Calculated properties

compound & symmetry & system & functional & remark & result \\
\hline
Hf5TaC2 & P3m1 & - & HSE06 hybrid DFT & - & D(E) averaged from about 0.4 eV below to about 0.4 eV above EF 0.556 states/eV per atom \\
Sn7SiGe8 & Cm & neutral Ge vacancy (V(Ge)) (site 5 of 8), supercell size: 48 atoms & DFT (PBEsol) & doubtful: a label or description may not fit the structure that was computed & D(E) averaged from about 0.4 eV below to about 0.4 eV above EF 0.203 states/eV per atom \\
Pd6TaCa & P4/mmm & - & HSE06 hybrid DFT & doubtful & D(E) averaged from about 0.4 eV below to about 0.4 eV above EF 0.162 states/eV per atom \\
Ca5Sb3 & P63/mcm & - & DFT (PBEsol) & - & D(E) averaged from about 0.4 eV below to about 0.4 eV above EF 0.322 states/eV per atom \\
WBaO3 & Pm-3m & - & r²SCAN-L & - & D(E) averaged from about 0.4 eV below to about 0.4 eV above EF 0.374 states/eV per atom \\
Cr2PdTe4 & I41/amd & neutral Pd-on-Te antisite (Pd(Te)), supercell size: 28 atoms & r2SCAN meta-GGA & - & D(E) averaged from about 0.4 eV below to about 0.4 eV above EF 0.561 states/eV per atom; spin polarisation near the Fermi level 1.15 %; M_tot per cell 23.36 μ_B; largest local magnetic moment (spin contribution) 3.284 μ_B \\
Ru3Nb2Ca & P4/mmm & - & mBEEF & - & D(E) averaged from about 0.4 eV below to about 0.4 eV above EF 0.598 states/eV per atom \\
CuInHfO4 & Pmc21 & Zr substituting for Hf, 1 in 4 & WC & - & D(E) averaged from about 0.4 eV below to about 0.4 eV above EF 0.202 states/eV per atom \\